Computed values

MACE-MPA-0 (machine-learned potential) run on trigonal ordered Cd₀.₁₂₅Zn₀.₈₇₅S₀.₇₅Se₀.₂₅ (space group No. 156) finished: modulus of rigidity (Hill average) = 27.03 GPa, Young's modulus (Voigt–Reuss–Hill average) = 70.95 GPa, elastic stiffness coefficient c11 = 100.2 GPa, elastic stiffness coefficient c12 = 49.02 GPa, elastic stiffness coefficient c13 = 36.59 GPa, elastic stiffness coefficient c33 = 122.8 GPa
LDA run on cubic Ca₃ZnO (space group No. 221) (remark: doubtful) finished: modulus of rigidity (Hill average) = 34.49 GPa, Young's modulus (Voigt–Reuss–Hill average) = 85.03 GPa, elastic stiffness coefficient c11 = 87.88 GPa, elastic stiffness coefficient c12 = 35.57 GPa, Poisson's ratio (Voigt–Reuss–Hill average) = 0.233, longitudinal acoustic velocity (polycrystalline average) = 5.582 km s⁻¹
PET-OMat-S (machine-learned potential) run on SrCd2Sn2 (space group P21/m), on the lattice of SrZn2Sn2 finished: modulus of rigidity (Hill average) = 16.79 GPa, Young's modulus (Voigt–Reuss–Hill average) = 47.02 GPa, Poisson's ratio (Voigt–Reuss–Hill average) = 0.401, longitudinal acoustic velocity (polycrystalline average) = 3.722 km s⁻¹, transverse wave speed c_T in a polycrystalline solid = 1.516 km s⁻¹, elastic Debye temperature θ_D = 174.8 K
PET-MAD-S 1.6 (machine-learned potential) run on orthorhombic Nb₃Zr₂W₃ (space group No. 71), on the lattice of Nb3V2W3 finished: modulus of rigidity (Hill average) = 61.17 GPa, Young's modulus (Voigt–Reuss–Hill average) = 167.5 GPa, Poisson's ratio (Voigt–Reuss–Hill average) = 0.369, longitudinal acoustic velocity (polycrystalline average) = 4.777 km s⁻¹, transverse wave speed c_T in a polycrystalline solid = 2.176 km s⁻¹, elastic Debye temperature θ_D = 288.2 K
r2SCAN run on orthorhombic CdPb₄SeTe₄ (space group No. 44) finished: modulus of rigidity (Hill average) = 18.82 GPa, Young's modulus (Voigt–Reuss–Hill average) = 46.74 GPa, Poisson's ratio (Voigt–Reuss–Hill average) = 0.242, longitudinal acoustic velocity (polycrystalline average) = 2.703 km s⁻¹, transverse wave speed c_T in a polycrystalline solid = 1.577 km s⁻¹
PET-OMAD-S (machine-learned potential) run on orthorhombic Mg₅Zn (space group No. 38) finished: modulus of rigidity (Hill average) = 17.84 GPa, Young's modulus (Voigt–Reuss–Hill average) = 46.47 GPa, Poisson's ratio (Voigt–Reuss–Hill average) = 0.302, longitudinal acoustic velocity (polycrystalline average) = 5.013 km s⁻¹, transverse wave speed c_T in a polycrystalline solid = 2.668 km s⁻¹, elastic Debye temperature θ_D = 323.6 K
HSE06 run on trigonal LaNiO₆Br (space group No. 149), on the lattice of LaNiO6I finished: modulus of rigidity (Hill average) = 50.62 GPa, Young's modulus (Voigt–Reuss–Hill average) = 130.6 GPa, elastic stiffness coefficient c11 = 193.9 GPa, elastic stiffness coefficient c12 = 79.43 GPa, elastic stiffness coefficient c13 = 56.73 GPa, elastic stiffness coefficient c33 = 164.4 GPa
PET-OMAD-S (machine-learned potential) run on TaMo2Si2C5 (space group P3m1) finished: modulus of rigidity (Hill average) = 51.93 GPa, Young's modulus (Voigt–Reuss–Hill average) = 144.5 GPa, elastic stiffness coefficient c11 = 332.9 GPa, elastic stiffness coefficient c12 = 142.5 GPa, elastic stiffness coefficient c13 = 156.1 GPa, elastic stiffness coefficient c33 = 426.9 GPa
PET-MAD-S 1.6+D3(BJ) (machine-learned potential) run on orthorhombic NaK₃ZrSe₂S₂ (space group No. 35) finished: modulus of rigidity (Hill average) = 3.33 GPa, Young's modulus (Voigt–Reuss–Hill average) = 8.93 GPa, Poisson's ratio (Voigt–Reuss–Hill average) = 0.340, longitudinal acoustic velocity (polycrystalline average) = 2.917 km s⁻¹, transverse wave speed c_T in a polycrystalline solid = 1.435 km s⁻¹, elastic Debye temperature θ_D = 128.8 K
PBEsol run on orthorhombic Hg₃BeS₂Se₂ (space group No. 35) finished: modulus of rigidity (Hill average) = 20.56 GPa, Young's modulus (Voigt–Reuss–Hill average) = 55.46 GPa, Poisson's ratio (Voigt–Reuss–Hill average) = 0.349, longitudinal acoustic velocity (polycrystalline average) = 3.483 km s⁻¹, transverse wave speed c_T in a polycrystalline solid = 1.678 km s⁻¹, elastic Debye temperature θ_D = 195.6 K
PET-MAD-S 1.6 (machine-learned potential) run on rhombohedral ordered Cd₀.₇₅Mg₀.₂₅Se (space group No. 160) finished: modulus of rigidity (Hill average) = 16.27 GPa, Young's modulus (Voigt–Reuss–Hill average) = 43.90 GPa, elastic stiffness coefficient c11 = 74.78 GPa, elastic stiffness coefficient c12 = 37.99 GPa, elastic stiffness coefficient c13 = 32.55 GPa, elastic stiffness coefficient c33 = 80.36 GPa
SevenNet-0 (machine-learned potential) run on rhombohedral SrRhBr₆ (space group No. 166) finished: modulus of rigidity (Hill average) = 4.05 GPa, Young's modulus (Voigt–Reuss–Hill average) = 10.98 GPa, elastic stiffness coefficient c11 = 13.19 GPa, elastic stiffness coefficient c12 = 7.50 GPa, elastic stiffness coefficient c13 = 14.72 GPa, elastic stiffness coefficient c33 = 43.11 GPa
rVV10 run on monoclinic C₂H₁₂F₆N₆Ti (space group No. 12) finished: modulus of rigidity (Hill average) = 6.42 GPa, Young's modulus (Voigt–Reuss–Hill average) = 17.53 GPa, Poisson's ratio (Voigt–Reuss–Hill average) = 0.365
SevenNet-0 (machine-learned potential) run on AgLi2InF6 (space group R3) finished: modulus of rigidity (Hill average) = 8.01 GPa, Young's modulus (Voigt–Reuss–Hill average) = 21.61 GPa, elastic stiffness coefficient c11 = 48.87 GPa, elastic stiffness coefficient c12 = 22.90 GPa, elastic stiffness coefficient c13 = 9.04 GPa, elastic stiffness coefficient c33 = 40.40 GPa
PBEsol run on tetragonal Ag₂CdGeS₄ (space group No. 121) finished: modulus of rigidity (Hill average) = 17.60 GPa, Young's modulus (Voigt–Reuss–Hill average) = 48.55 GPa, elastic stiffness coefficient c11 = 80.37 GPa, elastic stiffness coefficient c12 = 60.15 GPa, elastic stiffness coefficient c13 = 59.50 GPa
PET-MAD-S 1.6 (machine-learned potential) run on AgCa2GaS4 (space group Pmn21) finished: modulus of rigidity (Hill average) = 5.67 GPa, Young's modulus (Voigt–Reuss–Hill average) = 16.04 GPa, Poisson's ratio (Voigt–Reuss–Hill average) = 0.413, longitudinal acoustic velocity (polycrystalline average) = 3.510 km s⁻¹, transverse wave speed c_T in a polycrystalline solid = 1.350 km s⁻¹, elastic Debye temperature θ_D = 154.4 K